BeCN2 in I-42d, B substituting for Be, 1 in 12 by r2SCAN+rVV10 → substitution energy 3.92 eV
cubic Laves phase Co2Nb, Hf-on-Co substitution (HfCo), substituted fraction x = 1/16 by r2SCAN → substitution energy 0.51 eV
Al2Ga2NP3 in Pm, Sn-on-Al substitution (SnAl) (site 1 of 4), substituted fraction x = 1/8 by r2SCAN → substitution energy 2.41 eV
SnHgLi2Te4 in I-42m, Cd-on-Hg substitution (CdHg), substituted fraction x = 1/4 by r2SCAN → substitution energy -0.75 eV
C54 TiSi2 in Fddd, Pb-on-Si substitution (PbSi), substituted fraction x = 1/24 by vdW-DF2 (remark: doubtful: it includes the strain energy of another functional's geometry) → substitution energy 2.58 eV
Fe2CuAgO4 in P-6m2, Cd-on-Ag substitution (CdAg), substituted fraction x = 1/4 by HSE06 (remark: doubtful: it includes the strain energy of another functional's geometry) → substitution energy 0.30 eV
Nb2TaN3 in Imm2, O-on-N substitution (ON) (site 4 of 4), substituted fraction x = 1/12 by MACE-MPA-0 (machine-learned potential) → substitution energy -0.49 eV
AlIr2NbCa in I-4m2, Ge-on-Al substitution (GeAl), substituted fraction x = 1/5 by PET-MAD-S 1.6 (machine-learned potential) → substitution energy 0.43 eV